First-principles data

DFT-LDA run on VWS3Se (space group P3m1) finished: electronic DOS in a window of about ±0.2 eV centered on the Fermi energy = 0.430 states/eV per atom, spin polarisation near the Fermi level = -31.59 %, largest single-site spin moment (m_max) = 0.608 μB
revPBE run on Pd (space group Fm-3m), -3% biaxial strain in the (110) plane, other dimensions held finished: electronic DOS in a window of about ±0.2 eV centered on the Fermi energy = 1.934 states/eV per atom, average Fermi velocity = 3.214 10⁵ m/s
r2SCAN+D3(BJ) run on SnCsI2Br perovskite (space group P4/mmm, tetragonal) finished: hole effective mass mh* harmonically averaged over directions = 0.038 m0
PET-OMAD-S (machine-learned potential) run on GaSc2YN4 (space group R3m, rhombohedral) finished: atomic volume = 11.5 Å3/atom
GGA-PBEsol run on Ce2HfO6 (space group Immm), +3% uniaxial strain along [100] finished: atomic volume = 12.4 Å3/atom
rigid-ion Morse (force field) run on Ge3SiO8 (space group C2/m, monoclinic) finished: atomic volume = 9.1 Å3/atom
r2SCAN+rVV10 run on α-tungsten trioxide (space group P4/nmm, tetragonal) (remark: doubtful) finished: hole effective mass mh* harmonically averaged over directions = 1.660 m0
GGA-PBEsol run on Al6FeMo (space group C2/m, monoclinic), +1.2% biaxial strain parallel to (100) finished: a = 8.875 Å, unit-cell edge length b = 3.673 Å, c-axis lattice parameter = 7.885 Å, crystallographic density Dx = 4.531 g/cm³, mean NN distance = 2.666 Å, distance from molybdenum to the closest atom in its first coordination shell = 2.722 Å